Calculated properties

| Formula | Symmetry | Case | Theory | Remark | Result |
|---|---|---|---|---|---|
| LiSr2SiO4F | P21/m | - | B1WC | - | computed widest gap in the density of states around EF 6.411 eV; computed electronic gap between occupied and empty levels 6.411 eV |
| RuCo2CuAl4 | R-3m | neutral Cu vacancy, 32-atom cell | HSEsol | - | N(E) within ~0.4 eV of EF 0.377 states/eV per atom |
| CrCuAl | P4/nmm | - | r2SCAN+rVV10 | - | average volume per atom 12.2 A^3/atom |
| HfIn₂ | - | (010)-oriented film, about 14 Å thick, with Sn for the outermost In | HISS | - | computed Eg 0.00 eV |
| CuPd₄Sn₃Sr₂ | P-4m2 | platinum on the palladium site (PtPd) (site 1 of 3), 1 in 16 | r2SCAN meta-GGA | - | energy of substitution -0.22 eV |
| Si4C3Ge | Pm | - | DFT-LDA | doubtful: it includes the strain energy of another functional's geometry | ΔHf 0.11 eV atom⁻¹ |
| LaSnBi2 | P4/mmm | neutral Bi interstitial, 32-atom cell | r2SCAN+SOC | - | N(E) within ~0.4 eV of EF 0.535 states/eV per atom |
| Ag₂BeSnTe₄ | I-42m | copper on the silver site (CuAg), 1 in 8 | SevenNet-l3i5 (machine-learned potential) | - | energy of substitution 0.06 eV |
| Hf₂IrSi₂ | C2/m | bismuth on the silicon site (BiSi), 1 in 12 | r2SCAN meta-GGA | - | N(E) within ~0.4 eV of EF 0.331 states/eV per atom |
| (001) α-cristobalite GeO₂ surface | P4₁2₁2 | 7.2 Å film | HSE06 hybrid DFT | - | ionization potential (IP) 9.17 eV |
| YSc2Hf3N6 | C2/m | (010) surface, 9.6 Å film | HSE06 hybrid DFT | - | work function 2.62 eV |
| Mn₂SiW | P4/mmm | gallium on the silicon site (GaSi), 1 in 8 | r2SCAN meta-GGA | - | length of lattice vector a 4.033 Å; unit-cell edge length c 2.957 Å; average nearest-neighbor distance at the 8-coordinate dopant site 2.540 Å; atomic volume change ΔΩ/Ω0 0.660 % |
| SrLaCoH6 | F-43m | Pd substituting for Co, 1 in 8 | r2SCAN meta-GGA | - | N(E) within ~0.4 eV of EF 0.071 states/eV per atom; spin polarization around the Fermi energy 81.36 %; cell spin magnetic moment 13 μ_B; maximum local spin moment 1.435 μ_B |
| Ag₂Br₄Hg | I-42m | chlorine on the bromine site (ClBr), 1 in 20 | HSE06 hybrid DFT | - | length of lattice vector a 6.305 Å; unit-cell edge length c 12.08 Å; average nearest-neighbor distance at the 3-coordinate dopant site 2.599 Å; atomic volume change ΔΩ/Ω0 0.073 % |
| Cd2SnSiP4 | I-4 | - | DFT (PBEsol) | - | compression modulus 73 GPa |
| Au₃GeSr | C2/m | neutral missing germanium atom (VGe), 30-atom cell | r2SCAN meta-GGA | - | average nearest-neighbor outward relaxation at the defect site -0.176 Å; max. displacement of host atoms 0.243 Å |